Relaxed structures from a DFT study of C2H2 adsorbed on Ni-terminated δ-Ni2Si(100) (axes b < a < c) precovered with 19.1 Si per nm²

They can include metastable forms and reference structures, such as a clean host or a free molecule. Learned potentials proposed many of the starting structures, and made any amorphous part.

A slab (C2H2Ni48Si44), relaxed in rev-vdW-DF2 with the first 32 atoms held:
96
Lattice="10.2355 0 0 -0.551 10.2207 0 0 0 25" pbc="T T F"
Ni 0.311 1.679 6
Ni 7.85 4.234 6
Ni 5.154 6.789 6
Ni 2.457 9.344 6
Ni 4.737 0.949 6.646
Ni 2.041 3.504 6.646
Ni 9.58 6.059 6.646
Ni 6.883 8.614 6.646
Si 9.008 0.055 6.872
Si 6.311 2.61 6.872
Si 3.615 5.165 6.872
Si 0.918 7.72 6.872
Si 2.542 1.332 7.232
Si -0.155 3.887 7.232
Si 7.384 6.443 7.232
Si 4.687 8.998 7.232
Ni 8.507 2.226 7.459
Ni 5.81 4.782 7.459
Ni 3.114 7.337 7.459
Ni 0.417 9.892 7.459
Ni 6.777 0.401 8.104
Ni 4.081 2.956 8.104
Ni 1.384 5.511 8.104
Ni 8.923 8.067 8.104
Ni 0.762 2.154 8.508
Ni 8.3 4.709 8.508
Ni 5.604 7.264 8.508
Ni 2.907 9.819 8.508
Ni 9.268 0.329 9.154
Ni 6.571 2.884 9.154
Ni 3.874 5.439 9.154
Ni 1.178 7.994 9.154
Si 5 1.228 9.303
Si 2.308 3.796 9.325
Si 9.858 6.337 9.3
Si 7.152 8.895 9.323
Si 8.766 2.505 9.701
Si 6.064 5.07 9.717
Si 3.378 7.622 9.677
Si 0.687 10.16 9.717
Ni 2.801 1.619 9.897
Ni 0.116 4.168 9.923
Ni 7.659 6.72 9.899
Ni 4.947 9.266 9.912
Ni 7.227 0.901 10.626
Ni 4.555 3.471 10.635
Ni 1.918 6.086 10.708
Ni 9.441 8.555 10.651
Ni 0.213 1.596 11.062
Ni 7.768 4.138 11.077
Ni 2.34 9.169 11.14
Ni 4.971 6.677 11.174
Ni 4.649 0.868 11.568
Ni 1.972 3.461 11.592
Ni 9.628 6.013 11.569
Ni 6.796 8.528 11.589
Si 6.202 2.498 12.007
Si 8.34 10.175 11.964
Si 2.45 1.237 12.102
Si 3.529 5.073 12.062
Si 7.383 6.346 12.097
Si 4.558 8.905 12.126
Si 10.009 3.811 12.156
Si 0.872 7.634 12.167
Ni 8.452 2.173 12.601
Ni 5.83 4.721 12.644
Ni 0.33 9.891 12.624
Ni 3.083 7.391 13.029
Ni 6.61 0.259 13.126
Ni 4.008 2.873 13.089
Ni 8.824 8.015 13.094
Ni 1.427 5.397 13.243
Si 7.822 4.149 13.712
Si 5.209 6.68 13.656
Si 0.075 1.53 13.794
Si 4.398 0.742 14.04
Si 9.398 5.926 13.999
Si 1.834 3.099 14.069
Si 6.764 8.381 14.148
Si 2.083 9.333 14.069
Si 7.548 1.442 14.844
Si 4.943 4.264 14.831
Si -0.181 9.335 14.897
Si 3.128 5.88 14.95
Si 0.752 4.816 15.393
Si 3.56 8.132 15.417
Si 3.613 2.427 15.543
Si 8.584 7.583 15.544
Si 5.463 9.861 15.521
Si 7.08 3.497 15.897
Si 9.501 0.955 16.073
Si 9.421 3.306 16.481
C 0.844 5.177 17.259
H 1.443 5.936 17.776
C 0.022 4.29 17.866
H -0.129 4.245 18.95

A slab (C2H2Ni48Si44), relaxed in rev-vdW-DF2 with the first 32 atoms held:
96
Lattice="10.2355 0 0 -0.551 10.2207 0 0 0 25" pbc="T T F"
Ni 0.311 1.679 6
Ni 7.85 4.234 6
Ni 5.154 6.789 6
Ni 2.457 9.344 6
Ni 4.737 0.949 6.646
Ni 2.041 3.504 6.646
Ni 9.58 6.059 6.646
Ni 6.883 8.614 6.646
Si 9.008 0.055 6.872
Si 6.311 2.61 6.872
Si 3.615 5.165 6.872
Si 0.918 7.72 6.872
Si 2.542 1.332 7.232
Si -0.155 3.887 7.232
Si 7.384 6.443 7.232
Si 4.687 8.998 7.232
Ni 8.507 2.226 7.459
Ni 5.81 4.782 7.459
Ni 3.114 7.337 7.459
Ni 0.417 9.892 7.459
Ni 6.777 0.401 8.104
Ni 4.081 2.956 8.104
Ni 1.384 5.511 8.104
Ni 8.923 8.067 8.104
Ni 0.762 2.154 8.508
Ni 8.3 4.709 8.508
Ni 5.604 7.264 8.508
Ni 2.907 9.819 8.508
Ni 9.268 0.329 9.154
Ni 6.571 2.884 9.154
Ni 3.874 5.439 9.154
Ni 1.178 7.994 9.154
Si 5.008 1.231 9.319
Si 2.315 3.788 9.302
Si 9.853 6.34 9.297
Si 7.144 8.89 9.274
Si 8.744 2.508 9.743
Si 6.049 5.078 9.685
Si 3.383 7.611 9.682
Si 0.699 10.147 9.711
Ni 2.815 1.613 9.901
Ni 0.118 4.165 9.896
Ni 7.652 6.71 9.901
Ni 4.942 9.265 9.933
Ni 7.193 0.914 10.631
Ni 4.599 3.493 10.703
Ni 1.89 6.051 10.661
Ni 9.437 8.558 10.657
Ni 0.252 1.573 11.043
Ni 7.638 4.181 11.108
Ni 5.001 6.663 11.184
Ni 2.375 9.161 11.155
Ni 9.555 5.992 11.543
Ni 6.864 8.551 11.52
Ni 4.682 0.907 11.587
Ni 2.007 3.43 11.551
Si 8.373 10.194 11.958
Si 2.462 1.225 12.111
Si 9.993 3.812 12.105
Si 3.49 5.086 12.062
Si 7.307 6.345 12.119
Si 0.874 7.587 12.107
Si 6.176 2.534 12.161
Si 4.608 8.882 12.159
Ni 8.439 2.212 12.452
Ni 0.388 9.835 12.665
Ni 5.708 4.81 12.848
Ni 3.08 7.291 12.954
Ni 6.676 0.233 13.122
Ni 1.294 5.341 13.117
Ni 8.895 7.867 13.123
Ni 3.921 2.872 13.238
Si 0.004 1.504 13.63
Si 7.734 4.051 13.708
Si 6.815 8.392 13.888
Si 4.507 0.663 13.958
Si 1.669 3.132 14.014
Si 5.122 6.782 14.008
Si 2.263 9.232 13.989
Si 9.337 5.768 14.071
Si 4.566 4.48 14.866
Si 0.034 9.327 14.963
Si 2.528 5.71 15.155
Si 3.298 2.064 15.471
Si 8.691 7.651 15.549
Si 3.465 7.794 15.479
Si 0.539 4.583 15.582
Si 7.111 9.878 15.669
Si 9.622 0.974 15.848
Si 5.902 1.193 15.82
Si 7.238 3.162 15.82
C 5.507 3.852 16.409
C 4.744 2.536 16.7
Si 9.373 3.067 16.984
H 5.514 4.586 17.231
H 4.467 2.363 17.75

A slab (C2H2Ni48Si44), relaxed in rev-vdW-DF2 with the first 32 atoms held:
96
Lattice="10.2355 0 0 -0.551 10.2207 0 0 0 25" pbc="T T F"
Ni 0.311 1.679 6
Ni 7.85 4.234 6
Ni 5.154 6.789 6
Ni 2.457 9.344 6
Ni 4.737 0.949 6.646
Ni 2.041 3.504 6.646
Ni 9.58 6.059 6.646
Ni 6.883 8.614 6.646
Si 9.008 0.055 6.872
Si 6.311 2.61 6.872
Si 3.615 5.165 6.872
Si 0.918 7.72 6.872
Si 2.542 1.332 7.232
Si -0.155 3.887 7.232
Si 7.384 6.443 7.232
Si 4.687 8.998 7.232
Ni 8.507 2.226 7.459
Ni 5.81 4.782 7.459
Ni 3.114 7.337 7.459
Ni 0.417 9.892 7.459
Ni 6.777 0.401 8.104
Ni 4.081 2.956 8.104
Ni 1.384 5.511 8.104
Ni 8.923 8.067 8.104
Ni 0.762 2.154 8.508
Ni 8.3 4.709 8.508
Ni 5.604 7.264 8.508
Ni 2.907 9.819 8.508
Ni 9.268 0.329 9.154
Ni 6.571 2.884 9.154
Ni 3.874 5.439 9.154
Ni 1.178 7.994 9.154
Si 5.016 1.235 9.309
Si 2.314 3.799 9.345
Si 9.86 6.338 9.347
Si 7.149 8.905 9.34
Si 8.763 2.523 9.665
Si 6.068 5.053 9.708
Si 3.386 7.608 9.677
Si 0.676 10.164 9.727
Ni 2.821 1.622 9.867
Ni 0.119 4.17 9.932
Ni 7.643 6.719 9.876
Ni 4.957 9.283 9.909
Ni 9.388 8.513 10.6
Ni 7.241 0.975 10.711
Ni 4.577 3.475 10.679
Ni 1.898 6.036 10.711
Ni 0.156 1.616 11.079
Ni 7.725 4.069 11.139
Ni 5.019 6.665 11.147
Ni 2.402 9.215 11.053
Ni 4.712 0.891 11.592
Ni 1.977 3.455 11.626
Ni 6.756 8.597 11.645
Ni 9.56 5.936 11.653
Si 8.349 10.187 11.932
Si 2.48 1.23 12.038
Si 0.838 7.597 12.044
Si 10.01 3.756 12.148
Si 3.493 5.082 12.101
Si 7.311 6.395 12.052
Si 4.538 8.927 12.111
Si 6.21 2.503 12.169
Ni 0.386 9.806 12.432
Ni 5.732 4.753 12.727
Ni 3.013 7.37 12.815
Ni 8.441 2.171 12.919
Ni 3.968 2.827 13.119
Ni 8.843 8.028 13.054
Ni 6.586 0.25 13.372
Si 0.259 1.456 13.529
Si 7.784 4.347 13.546
Ni 1.48 5.252 13.536
Si 5.108 6.745 13.618
Si 4.346 0.696 14.005
Si 1.984 9.323 14.037
Si 1.851 3.02 14.144
Si 9.453 6.01 14.056
Si 6.83 8.294 14.166
Si -0.363 9.474 14.758
Si 8.431 0.765 14.907
Si 4.951 4.274 14.874
Si 3.33 7.813 15.158
Si 8.525 3.066 15.392
Si 0.287 4.361 15.412
Si 3.003 5.548 15.39
Si 5.197 9.279 15.521
Si 3.634 2.372 15.595
Si 8.643 7.631 15.592
Si 6.151 1.302 15.746
Si 6.445 3.51 16.598
C 0.972 4.789 17.088
C 2.245 5.227 17.083
H 0.396 4.627 18.007
H 2.793 5.463 18.005

A slab (C2H2Ni48Si44), relaxed in rev-vdW-DF2 with the first 32 atoms held:
96
Lattice="10.2355 0 0 -0.551 10.2207 0 0 0 25" pbc="T T F"
Ni 0.311 1.679 6
Ni 7.85 4.234 6
Ni 5.154 6.789 6
Ni 2.457 9.344 6
Ni 4.737 0.949 6.646
Ni 2.041 3.504 6.646
Ni 9.58 6.059 6.646
Ni 6.883 8.614 6.646
Si 9.008 0.055 6.872
Si 6.311 2.61 6.872
Si 3.615 5.165 6.872
Si 0.918 7.72 6.872
Si 2.542 1.332 7.232
Si -0.155 3.887 7.232
Si 7.384 6.443 7.232
Si 4.687 8.998 7.232
Ni 8.507 2.226 7.459
Ni 5.81 4.782 7.459
Ni 3.114 7.337 7.459
Ni 0.417 9.892 7.459
Ni 6.777 0.401 8.104
Ni 4.081 2.956 8.104
Ni 1.384 5.511 8.104
Ni 8.923 8.067 8.104
Ni 0.762 2.154 8.508
Ni 8.3 4.709 8.508
Ni 5.604 7.264 8.508
Ni 2.907 9.819 8.508
Ni 9.268 0.329 9.154
Ni 6.571 2.884 9.154
Ni 3.874 5.439 9.154
Ni 1.178 7.994 9.154
Si 5.004 1.224 9.272
Si 2.309 3.794 9.304
Si 9.849 6.341 9.304
Si 7.154 8.892 9.33
Si 8.752 2.517 9.689
Si 6.062 5.068 9.707
Si 3.385 7.611 9.683
Si 0.686 10.148 9.734
Ni 2.802 1.613 9.868
Ni 0.109 4.167 9.908
Ni 7.641 6.711 9.931
Ni 4.957 9.263 9.926
Ni 7.227 0.936 10.639
Ni 9.425 8.527 10.642
Ni 4.56 3.492 10.651
Ni 1.902 6.038 10.671
Ni 0.17 1.601 11.048
Ni 7.687 4.084 11.16
Ni 4.999 6.669 11.184
Ni 2.356 9.134 11.178
Ni 4.653 0.889 11.508
Ni 1.961 3.405 11.534
Ni 9.572 5.965 11.556
Ni 6.84 8.534 11.611
Si 8.343 10.194 11.953
Si 2.459 1.219 12.079
Si 6.169 2.527 12.061
Si 9.981 3.744 12.125
Si 3.509 5.054 12.076
Si 7.337 6.318 12.15
Si 0.883 7.552 12.129
Si 4.569 8.883 12.137
Ni 0.33 9.862 12.527
Ni 8.457 2.135 12.763
Ni 5.743 4.779 12.841
Ni 3.094 7.281 12.957
Ni 6.57 0.289 13.077
Ni 3.914 2.861 13.081
Ni 1.36 5.24 13.141
Ni 8.943 7.922 13.146
Si 7.811 4.149 13.749
Si 0.078 1.337 13.918
Si 5.221 6.79 13.884
Si 4.505 0.758 13.976
Si 9.478 5.811 14.005
Si 1.727 3.004 14.124
Si 6.851 8.514 14.081
Si 2.366 9.188 14.081
Si 0.06 9.164 14.659
Si 7.117 1.611 14.86
Si 4.639 4.317 14.947
Si 2.655 5.718 15.141
Si 3.572 2.292 15.513
Si 8.42 7.34 15.502
Si 3.663 7.758 15.47
Si 0.622 4.619 15.572
Si 6.841 3.715 15.864
Si 9.275 1.345 16.058
Si 6.708 9.8 16.176
C 9.493 8.781 16.32
C 8.557 9.85 16.871
Si 9.072 3.54 16.988
H -0.012 8.409 17.055
H 8.543 9.882 17.971

A slab (Ni48Si44), relaxed in rev-vdW-DF2 with the first 32 atoms held:
92
Lattice="10.2355 0 0 -0.551 10.2207 0 0 0 25" pbc="T T F"
Ni 0.311 1.679 6
Ni 7.85 4.234 6
Ni 5.154 6.789 6
Ni 2.457 9.344 6
Ni 4.737 0.949 6.646
Ni 2.041 3.504 6.646
Ni 9.58 6.059 6.646
Ni 6.883 8.614 6.646
Si 9.008 0.055 6.872
Si 6.311 2.61 6.872
Si 3.615 5.165 6.872
Si 0.918 7.72 6.872
Si 2.542 1.332 7.232
Si -0.155 3.887 7.232
Si 7.384 6.443 7.232
Si 4.687 8.998 7.232
Ni 8.507 2.226 7.459
Ni 5.81 4.782 7.459
Ni 3.114 7.337 7.459
Ni 0.417 9.892 7.459
Ni 6.777 0.401 8.104
Ni 4.081 2.956 8.104
Ni 1.384 5.511 8.104
Ni 8.923 8.067 8.104
Ni 0.762 2.154 8.508
Ni 8.3 4.709 8.508
Ni 5.604 7.264 8.508
Ni 2.907 9.819 8.508
Ni 9.268 0.329 9.154
Ni 6.571 2.884 9.154
Ni 3.874 5.439 9.154
Ni 1.178 7.994 9.154
Si 5.018 1.223 9.319
Si 2.308 3.788 9.291
Si 9.854 6.344 9.308
Si 7.143 8.906 9.355
Si 8.759 2.517 9.675
Si 6.068 5.063 9.725
Si 3.379 7.622 9.666
Si 0.685 10.152 9.73
Ni 2.819 1.61 9.871
Ni 0.114 4.173 9.896
Ni 7.648 6.726 9.892
Ni 4.945 9.269 9.956
Ni 4.592 3.436 10.634
Ni 9.413 8.523 10.628
Ni 7.24 0.954 10.692
Ni 1.872 6.076 10.675
Ni 0.157 1.594 11.07
Ni 7.748 4.093 11.11
Ni 2.373 9.151 11.135
Ni 4.967 6.699 11.164
Ni 1.977 3.429 11.536
Ni 4.705 0.877 11.616
Ni 9.548 5.981 11.586
Ni 6.752 8.569 11.65
Si 3.487 5.091 11.993
Si 8.337 10.168 11.954
Si 2.496 1.217 12.055
Si 6.215 2.507 12.129
Si 10.004 3.804 12.107
Si 7.321 6.358 12.083
Si 0.854 7.59 12.147
Si 4.531 8.917 12.195
Ni 0.364 9.829 12.514
Ni 5.756 4.744 12.615
Ni 8.45 2.205 12.788
Ni 3.936 2.932 13.077
Ni 8.816 7.988 13.072
Ni 1.361 5.364 13.166
Ni 3.001 7.454 13.152
Ni 6.649 0.287 13.331
Si 0.303 1.598 13.464
Si 5.117 6.695 13.637
Si 7.633 4.195 13.785
Si 4.381 0.815 14.004
Si 9.392 5.879 14.026
Si 1.837 3.203 14.118
Si 1.976 9.451 14.122
Si 6.779 8.281 14.192
Si 4.859 4.418 14.795
Si -0.44 9.416 14.769
Si 8.61 0.894 14.853
Si 2.93 5.915 15.006
Si 9.063 3.193 15.466
Si 0.769 4.839 15.545
Si 5.226 9.448 15.517
Si 6.378 1.443 15.581
Si 3.652 2.5 15.554
Si 8.604 7.525 15.566
Si 3.141 8.164 15.652
Si 6.738 3.745 16.214
